DFT results

formula & case & functional & remark & result \\
\hline
clean ruthenium (0001) surface & reaction AlMe3 → C3H8Al* + H* (by C-H scission; AlMe3 = trimethylaluminium) at a full inhibitor layer of (dimethylamino)trimethylsilane (bound by SiMe3(NMe2) → SiC5H14N* + ½ H2; 1.9 per nm²), at a gas pressure of 10 Pa, in a 1.57 nm² simulation cell & transition-state theory on rev-vdW-DF2//r²SCAN+rVV10 & not checked against measurements; from a constrained structure, not a true saddle; the inhibitors move aside, over an unknown barrier; the top may be a constrained point on the way into the layer; with estimated vibrations & common logarithm of the net per-site reaction rate in s⁻¹ at 150 °C, competition from other reactions ignored -1.6; common logarithm of the net per-site reaction rate in s⁻¹ at 250 °C, competition from other reactions ignored -1.2; common logarithm of the net per-site reaction rate in s⁻¹ at 350 °C, competition from other reactions ignored -0.9 \\
amorphous SiO2 with 4.1 F per nm² & reaction F* + aniline → NHPh* + HF, 1.45 nm² cell, gas at 10 Pa & transition-state theory on HSE06-D3(BJ)//r²SCAN+rVV10 & r2SCAN+rVV10 missed its lab check on sticking probabilities; one patch of a glass that a learned potential made; the slab has a lower form & common logarithm of the net per-site reaction rate in s⁻¹ at 150 °C, competition from other reactions ignored -9.4; common logarithm of the net per-site reaction rate in s⁻¹ at 250 °C, competition from other reactions ignored -7.9; common logarithm of the net per-site reaction rate in s⁻¹ at 350 °C, competition from other reactions ignored -6.8; common logarithm of the net per-site reaction rate in s⁻¹ at 450 °C, competition from other reactions ignored -6.0 \\
amorphous Al2O3 surface with an OH density of 7.2 nm⁻² & reaction O-H* + SiH3(nBu) → O-SiH2(nBu)* + H2 (SiH3(nBu) = butylsilane), at a gas pressure of 10 Pa, in a 1.11 nm² simulation cell & transition-state theory on optB88-vdW//r²SCAN+rVV10 & r2SCAN+rVV10 missed its lab check on sticking probabilities; a higher saddle may lie on the way; includes a surface proton's move; one patch of a glass that a learned potential made; the slab has a lower form & common logarithm of the net per-site reaction rate in s⁻¹ at 150 °C, competition from other reactions ignored -3.4; common logarithm of the net per-site reaction rate in s⁻¹ at 250 °C, competition from other reactions ignored -3.2; common logarithm of the net per-site reaction rate in s⁻¹ at 350 °C, competition from other reactions ignored -3.1; common logarithm of the net per-site reaction rate in s⁻¹ at 450 °C, competition from other reactions ignored -3.0 \\
clean tungsten (110) surface & reaction MoCl5 → MoCl4* + Cl* at a full inhibitor layer of acetylacetone (enol) (bound by Hacac → C5H7O2* + ½ H2; 2.7 per nm²), less one molecule per cell,, at a gas pressure of 10 Pa, in a 1.48 nm² simulation cell & transition-state theory on optB88-vdW//r²SCAN+rVV10 & not checked against measurements; from a constrained structure, not a true saddle; its electronic state is in doubt; other bonds change too; the product can fall back, so it assumes a further step that takes 1 s; with estimated vibrations & common logarithm of the net per-site reaction rate in s⁻¹ at 250 °C, competition from other reactions ignored -0.9; common logarithm of the net per-site reaction rate in s⁻¹ at 400 °C, competition from other reactions ignored -0.5; common logarithm of the net per-site reaction rate in s⁻¹ at 550 °C, competition from other reactions ignored -0.2 \\
bare Cu(111) & reaction [C2H5S]* + Ru(tmm)(CO)3 → [C2H5S]Ru(tmm)(CO)2* + CO (Ru(tmm)(CO)3 = tricarbonyl(trimethylenemethane)ruthenium) at a full inhibitor layer of ethanethiol (bound by EtSH → C2H5S* + ½ H2; 6.1 per nm²), 1.48 nm² cell, gas at 10 Pa & transition-state theory on optB88-vdW//r²SCAN+rVV10 & not checked against measurements; an upper limit; from a constrained structure, not a true saddle; other bonds change too; the final products' energy is unknown; the true top may be higher; with estimated vibrations & common logarithm of the net per-site reaction rate in s⁻¹ at 150 °C, competition from other reactions ignored -24.0; common logarithm of the net per-site reaction rate in s⁻¹ at 250 °C, competition from other reactions ignored -19.4; common logarithm of the net per-site reaction rate in s⁻¹ at 350 °C, competition from other reactions ignored -16.3 \\
H/O/TiN(111) with a full O layer on the next-layer N sites and an H:O ratio of 1:3, H sitting on O & reaction O-H* + HfCp2Me2 → O-Hf(C5H5)2Me* + CH4 (HfCp2Me2 = bis(cyclopentadienyl)dimethylhafnium), at a gas pressure of 10 Pa, in a 0.93 nm² simulation cell & transition-state theory on optB88-vdW//r²SCAN+rVV10 & r2SCAN+rVV10 missed its lab check on sticking probabilities; a higher saddle may lie on the way & common logarithm of the net per-site reaction rate in s⁻¹ at 150 °C, competition from other reactions ignored 2.4; common logarithm of the net per-site reaction rate in s⁻¹ at 250 °C, competition from other reactions ignored 1.7; common logarithm of the net per-site reaction rate in s⁻¹ at 350 °C, competition from other reactions ignored 1.2; common logarithm of the net per-site reaction rate in s⁻¹ at 450 °C, competition from other reactions ignored 0.9 \\
NH2/NH-terminated amorphous Si3N4 (4.3 NH2/nm², 4.3 NH/nm²) & reaction N-H* + HfCl4 → N-HfCl3* + HCl at a full inhibitor layer of butylamine (bound by BuNH2 → C4H11N*; 1.7 per nm²), at a gas pressure of 10 Pa, in a 1.16 nm² simulation cell & transition-state theory on rev-vdW-DF2//r²SCAN+rVV10 & not checked against measurements; its edge-sharing tetrahedra may be unusually reactive; no saddle was found; one patch of a glass that a learned potential made; the products lie above the transition state; the slab has a lower form; with estimated vibrations & common logarithm of the net per-site reaction rate in s⁻¹ at 150 °C, competition from other reactions ignored 3.9; common logarithm of the net per-site reaction rate in s⁻¹ at 250 °C, competition from other reactions ignored 4.1; common logarithm of the net per-site reaction rate in s⁻¹ at 350 °C, competition from other reactions ignored 4.1 \\
amorphous HfO2 with 6.7 OH per nm² & reaction O-H* + Hf(MeCp)2Me(OMe) → O-Hf(MeCp)2Me* + MeOH (Hf(MeCp)2Me(OMe) = methoxo(methyl)bis(methylcyclopentadienyl)hafnium) at a full inhibitor layer of butylphosphonic acid (bound by BuPO3H2 + OH* → PC4H10O3* + H2O; 3.3 per nm²), less one molecule per cell,, 1.19 nm² cell, gas at 10 Pa & transition-state theory on rev-vdW-DF2//r²SCAN+rVV10 & not checked against measurements; a product has no bond to the surface, and might desorb; from a constrained structure, not a true saddle; one patch of a glass that a learned potential made; with estimated vibrations & common logarithm of the net per-site reaction rate in s⁻¹ at 150 °C, competition from other reactions ignored -4.2; common logarithm of the net per-site reaction rate in s⁻¹ at 250 °C, competition from other reactions ignored -4.1; common logarithm of the net per-site reaction rate in s⁻¹ at 350 °C, competition from other reactions ignored -4.1 \\